{"formula": "hexagonal Co (cobalt)", "sg": "P63/mmc", "case": "suspended (10-10)-oriented film, 1.7 nm in thickness,, 16 atomic planes, both surfaces ending in Co 0.71 Å above the adjacent plane as cut", "xc": "RPBE on rescaled PBEsol geometries", "largest atomic magnetic moment [μB]": 1.82, "lowest atomic magnetic moment (negative if opposed to the largest) [μB]": 1.65, "net sum of the atomic magnetic moments (per 16-atom cell) [μB]": 27.02}